At the HSE level, Rh on Pt's site in free-standing monolayer 1T-PtSe2 (remark: such values missed their lab check) shows a transition level above valence band (+1/0) of -0.18 eV, a transition level below conduction band (+1/0) of 2.16 eV, a transition level relative to the vacuum level (+1/0) of -6.31 eV, a transition level above valence band (0/-1) of 0.54 eV, a transition level below conduction band (0/-1) of 1.43 eV and a transition level relative to the vacuum level (0/-1) of -5.59 eV.
At the r2SCAN+rVV10 + harmonic transition-state theory on rescaled r2SCAN geometries and vibrations level, Nᵢ diffusion in zirconium in P6₃/mmc (fastest diffusion direction, nearly isotropic, p(NH₃) = p(H₂) = 1 bar, assuming a dilute solution and no compound formation) (remark: the same calculation in r2SCAN missed its lab check on diffusivities; beyond the dilute limit, so only a formal value) shows a log10 of the permeability in atoms/(m s) (100 °C) of 39.1, a log10 of the permeability in atoms/(m s) (400 °C) of 32.4 and a log10 of the permeability in atoms/(m s) (800 °C) of 29.5.
According to r2SCAN+rVV10, the band of the bend of SiH bonded to three Si (2 modes per cell) at the reacting site before the step Si-H* + Hf(NEtMe)4 → Si-NEtMe* + HfH(NEtMe)3 on (2×1)-reconstructed Si(100) surface with each dimer atom capped by a single H (A_cell = 1.2 nm²) (remark: not checked against measurements; this method's intensities are noisy on Si and Ge, and weak ones by twofold or more) has an infrared intensity (per cell, field normal to the surface) of 0.9 km/mol.
At the r2SCAN+rVV10 level, SrTiO₃ (perovskite, 4 f.u.) with La-for-Sr substitution (×2) and Sr vacancy (×1) (lowest arrangement found, stress-free, space group Amm2, pseudocubic axes a ≤ b ≤ c) (remark: not checked against measurements; the cell is polar, so this may be a frozen ferroelectric's response; omits the quantum motion that keeps real SrTiO3 non-polar; includes local shifts around the defects) shows an ionic polarization from formal charges of 7.3 μC/cm².
According to r2SCAN+rVV10, the reaction [C4H10N]H* + Hf(NMe2)4 → [C4H10N]Hf(NMe2)3* + HNMe2 (Hf(NMe2)4 = tetrakis(dimethylamido)hafnium) at a full inhibitor layer of butylamine (bound by BuNH2 → C4H11N*; 1.7 per nm²) on amorphous Si₃N₄ with 4.3 NH₂ and 4.3 NH per 100 Å² of surface (slab cell with a surface area of 1.16 nm²) (remark: not checked against measurements; its edge-sharing tetrahedra may be unusually reactive; one patch of a glass that a learned potential made; other bonds change too; the slab has a lower form) has a reaction energy (from the separated reactants to the adsorbed products) of -1.39 eV and a reaction energy (from the separated reactants to the separated products) of -0.96 eV.
According to r2SCAN ΔSCF, an In atom (with a share of the trapped electrons; neighbours O at 2.11, 2.17, 2.33, 2.37 and 2.44 Å; nearest metal Ga at 2.60 Å; 2.51 Å from the defect) at interstitial H (charge -1; as a hydroxyl; nearest metals In at 2.4 Å, In at 2.5 Å, In at 2.6 Å, Ga at 2.8 Å and In at 3.1 Å) in amorphous indium gallium oxide with an atomic In:Ga ratio of 2:1 (remark: not checked against measurements; a learned potential made the glass; the structure isn't a minimum in HSE06; it may ionize in a larger cell; metals trap two of the electrons, and in HSE06 such forms are almost never as stable as charge +1; without the cell's charged background, about 0.2 eV higher per unit of positive charge) has a core-level In 3d binding-energy shift (relative to its element's mean in the defect-free film) of -0.74 eV.
At the ωB97M-V/SMD//B3LYP-D4 level, the aqueous-phase hydrolysis of the Ga-P linkage by H₃O⁺ in the Ga(OH)₂(H₂O)-PH₂ cluster representing GaP (explicit solvation by 3 extra waters, 1 molar etchant, hydrolytic mechanism) (remark: this method missed its lab check; includes the metal's uptake of water; the metal may hold too few waters) shows a Gibbs energy of the reactant complex relative to the separated reactants (25 °C) of -13.9 kJ/mol, a Gibbs energy of the first transition state relative to the separated reactants (H transfer, 25 °C) of 53.6 kJ/mol, a Gibbs energy of the intermediate relative to the separated reactants (with the bond whole and no new group other than water on the metal, 25 °C) of 8.4 kJ/mol and a Gibbs energy of the product complex relative to the separated reactants (25 °C) of -10.7 kJ/mol.
According to r²SCAN, an H atom (neighbours Ga at 1.55 Å (which has 4 O); nearest O at 2.52 and 2.56 Å) at an O vacancy holding one H (charge 0; as H on metal; the missing O was bonded to 3 Ga; nearest metals Ga at 1.2 Å, Ga at 1.8 Å, Ga at 2.5 Å, Ga at 3.1 Å and Ga at 3.2 Å) in amorphous form of Ga₂O₃ (remark: not checked against measurements; a learned potential made the glass; this form is never the stable one in HSE06) has an isotropic ¹H hyperfine coupling of 19.1 MHz, a principal ¹H hyperfine value (smallest in size) of 16.8 MHz, a principal ¹H hyperfine value (middle in size) of 18.1 MHz and a principal ¹H hyperfine value (largest in size) of 22.3 MHz.
At the r²SCAN level, an In atom (neighbours O at 2.09, 2.10, 2.17, 2.20, 2.23 and 2.31 Å; nearest metal In at 3.14 Å) in amorphous In-Ga-Zn-O (In:Ga:Zn = 3:1:1) (sample 3, generated by quenching, no defect introduced) (remark: not checked against measurements; a learned potential made the glass) shows an initial-state In 1s binding-energy shift (relative to its element's mean in the defect-free film) of -0.35 eV.
At the r2SCAN+rVV10 level, single Ag atom on freestanding monolayer 1H-MoS₂ with a top-and-bottom S pair both substituted by O (saddle-point geometry for through-sheet diffusion) shows a deformation energy of the sheet of 7.33 eV.
At the r²SCAN level, N at the (11-23)[1-100] symmetric tilt grain boundary in hcp Ru (interstitial, 3.63 solute atoms per nm²) shows a shortest N-Ru distance of 1.99 Å, a Bader charge of the N solute of -1.04 e and an expansion normal to the boundary, relative to the clean one of 0.19 Å.
According to detailed balance with unit sticking on rev-vdW-DF2, CH₃OH on N-terminated ε-TaN(101̄1) (remark: this method missed its lab check on binding energies) has a log10 of the desorption rate constant in s⁻¹ (200 °C) of 1.3, a log10 of the desorption rate constant in s⁻¹ (300 °C) of 3.8 and a log10 of the desorption rate constant in s⁻¹ (400 °C) of 5.6.
According to ωB97M-V//r2SCAN+rVV10, the reaction Al* + 3 F* + 3 HBr(g) → Al vacancy + AlBr3(g) + 3 HF(g) at a top Al atom (originally bonded to 5 F) on AlF₃ in amorphous form (A = 1.39 nm² per surface cell) (remark: r2SCAN+rVV10 missed its lab check on which materials etch; one site of one small amorphous model) has an overall reaction energy per atom removed of 4.85 eV.
According to harmonic transition-state theory on rev-vdW-DF2, acac* → CH₃C(O)CHC(CH₂)O* + H* on the Ni(111) surface (acac: acetylacetonate) (remark: this method missed its lab check on barriers) has a log10 of the forward rate constant in s⁻¹ (200 °C) of 7.2, a log10 of the forward rate constant in s⁻¹ (300 °C) of 8.4, a log10 of the forward rate constant in s⁻¹ (400 °C) of 9.2 and a log10 of the backward rate constant in s⁻¹ (300 °C, per site at unit coverages) of 7.0.
According to r2SCAN+rVV10, methoxo(methyl)bis(methylcyclopentadienyl)hafnium adsorbed on a full inhibitor layer of butylphosphonic acid (bound by BuPO3H2 + OH* → PC4H10O3* + H2O; 3.4 per nm²) on amorphous SiO2 with 4.1 OH per nm² (1.45 nm² cell) (remark: not checked against measurements; one patch of a glass that a learned potential made; the slab has a lower form) has a molecular adsorption energy (negative if bound) of -1.01 eV.
According to r2SCAN+rVV10, a 5-layer stack of WSe2 in AbA BcB CaC AbA BcB stacking (sites lettered from the bottom, anions in capitals) (remark: not checked against measurements) has an interlayer binding energy (per interface) of 21.88 meV/Å².
According to RPBE on rescaled rev-vdW-DF2 geometries, outward diffusion of O at the Si-terminated TaSi2(10-12) surface (the most weakly bound atom of an adsorbed layer of 4.9 O atoms/nm² (5 per cell), with the others left on the surface, from its most stable site up to 2.15 Å deep to that on the surface) (remark: not checked against measurements; the saddle leads to a state with a displaced host atom) has an overall barrier (without zero-point energy) of 0.55 eV.
At the r2SCAN ΔSCF on r2SCAN+rVV10 geometries level, a surface Si atom (bonded to 4 Ni and Si, and to F of the adsorbate; 0.1 Å above the adsorbate-free surface's top heavy atom; one of 2 alike) beside reacted F2 (split into 2 × F (on Si)) on clean NiSi(010) (Pnma setting, b the shortest axis) (θ = 0.89 nm⁻²) (remark: its lab check passed, but had no case like this; the thin slab distorts; the surface is metastable, as it has a lower form; other products may be lower) shows a core-level Si 2p3/2 binding energy (from the Fermi level, calibrated to one measured line) of 100.02 eV, a core-level Si 2p3/2 binding-energy shift (relative to the substrate's own line) of 0.45 eV, an initial-state part of the Si 2p3/2 shift (relative to the substrate's own line) of 0.17 eV and a final-state (screening) part of the Si 2p3/2 shift (relative to the substrate's own line) of 0.28 eV.
At the optB88-vdW//rev-vdW-DF2 level, the H₂O adsorbate on W(110) (remark: the same calculation in rev-vdW-DF2 missed its lab check) shows an adsorption energy (negative if bound) of -0.72 eV.
At the RPBE//rev-vdW-DF2 level, the bond scission of adsorbed SiH₂F that gives SiH₂* and F* on iridium (211) (remark: a pose with a barely broken bond is lower) shows an activation barrier from the adsorbed reactant of 0.90 eV.
At the HSE06-D3(BJ)//r2SCAN+rVV10 with a ωB97M-V cluster correction level, the reaction SiH2Cl* + H* → SiH2* + HCl(g) (elimination from an adsorbed fragment; the group's Cl leaves with the other site's H) at neighbouring atoms of two dimers in one row (Ge-SiH2Cl and Ge-H) on otherwise H-passivated Ge(001)-2×1 surface (lateral cell area of 2.56 nm²) (remark: not checked against measurements) shows an activation barrier (from the start of the path) of 2.90 eV.
According to DD-RSH-CAM, W on Zr's site in ZrO2 in Pca21 (remark: the carriers may be the host's own; a charge may not be stable; a further charge may be stable) has a lowest stable charge of -4 e.
At the transition-state theory on ωB97M-V//r2SCAN+rVV10 level, the reaction C3H9Si* + H2O → C3H10OSi + H* at a full inhibitor layer of hexamethyldisilazane (bound by SiMe3(NHSiMe3) + H* → SiC3H9* + SiC3H11N; 2.5 per nm²) on OH-terminated amorphous HfO₂ (6.7 OH nm⁻²) (at a gas pressure of 10 Pa, in a 1.19 nm² simulation cell) (remark: r2SCAN+rVV10 missed its lab check on layers' densities and losses; one patch of a glass that a learned potential made; with estimated vibrations) shows a log10 of the net rate per site in s⁻¹, ignoring competing reactions (150 °C) of -13.8, a log10 of the net rate per site in s⁻¹, ignoring competing reactions (250 °C) of -11.0, a log10 of the net rate per site in s⁻¹, ignoring competing reactions (350 °C) of -9.2 and a log10 of the net rate per site in s⁻¹, ignoring competing reactions (450 °C) of -7.9.
At the r2SCAN+rVV10 level, monoclinic (P21/c) HfO2 with La on 6.25% of the cation sites, compensating vacancies on 1.56% of the O sites and uncompensated vacancies on 1.56% of the O sites (stress-free, one quasi-random Hf30La2O62 cell) shows an effective coordination number of La of 5.5, a mean bond length of La of 2.381 Å, an effective coordination number of Hf of 6.6, a mean bond length of Hf of 2.126 Å, an effective coordination number of O of 3.4 and a mean bond length of O of 2.131 Å.